First-principles data

[HSE06 hybrid DFT] luzonite Ga3AlAs4 (space group P-43m), interstitial Cr, an ordered alloy: nearest-neighbour Cr–Ga distance, charge state +2 = 2.65 Å